First-principles data

At the PET-OMat-S (machine-learned potential) level, MnFe14Co [Cmmm] (-1% axial strain in the [100] direction) shows a V/N of 11 Å³ per atom. At the PET-OMat-S (machine-learned potential) level, Zr5In2Cd [I4/mmm] shows a V/N of 22 Å³ per atom. At the GGA-PBEsol level, SrFeN2 [Cmce] shows a V/N of 14 Å³ per atom. According to r²SCAN, FeMnCo2Pd8 [P-31m] has a V/N of 14 Å³ per atom.